Computed values

* baddeleyite (ZrO$_2$), defect pair of Al on the Zr site and C on the O site, charge 0, spin 1/2, on the O site with 3 Zr at a mean 2.09 Å, about C1 symmetry, nucleus: O with 3 Zr at 2.10 to 2.19 Å, 2.76 Å from the atom with the most spin: HSE (remark: this charge is never the stable one) ¹⁷O principal hyperfine coupling constant (smallest in magnitude) -8.49 MHz, oxygen-17 hyperfine interaction tensor eigenvalue with the middle absolute value -8.61 MHz, ¹⁷O HFC principal value A$_{ii}$ (greatest in magnitude) -24.5 MHz, core contribution to the ¹⁷O Fermi contact term 4.16 MHz
* monoclinic HfO$_2$, defect pair of S on the O site and Sn on the Hf site, charge -1, spin 1/2, on the O site with 3 Hf at a mean 2.08 Å, about C1 symmetry, nucleus: O with 3 Hf at 2.07 to 2.12 Å, 5.01 Å from the atom with the most spin: HSE (remark: this charge is never the stable one) ¹⁷O principal hyperfine coupling constant (smallest in magnitude) -7.89 MHz, oxygen-17 hyperfine interaction tensor eigenvalue with the middle absolute value -7.98 MHz, ¹⁷O HFC principal value A$_{ii}$ (greatest in magnitude) -18.4 MHz, core contribution to the ¹⁷O Fermi contact term 2.70 MHz
* α-Al$_2$O$_3$, defect pair of Ga on the Al site and La on the Al site, charge +1, spin 1/2, about C1 symmetry, nucleus: O with 4 Al at 1.86 to 1.99 Å, 2.52 Å from the atom with the most spin: HSE ¹⁷O principal hyperfine coupling constant (smallest in magnitude) 1.44 MHz, oxygen-17 hyperfine interaction tensor eigenvalue with the middle absolute value 1.48 MHz, ¹⁷O HFC principal value A$_{ii}$ (greatest in magnitude) -21.1 MHz, core contribution to the ¹⁷O Fermi contact term 6.04 MHz
* beta-Ga2O3 [C2/m], Ge on Ga's site next to interstitial O, charge 0, spin 1/2, on the Ga site with 4 O at a mean 1.84 Å, about C1 symmetry, nucleus: O with 1 Ge at 1.88 Å, 1 Ga at 1.99 Å and 1 O at 2.00 Å, part of the defect and with the most spin: HSE (remark: this charge is never the stable one) ¹⁷O principal hyperfine coupling constant (smallest in magnitude) -11.8 MHz, oxygen-17 hyperfine interaction tensor eigenvalue with the middle absolute value -13.4 MHz, ¹⁷O HFC principal value A$_{ii}$ (greatest in magnitude) -310 MHz, core contribution to the ¹⁷O Fermi contact term 84.5 MHz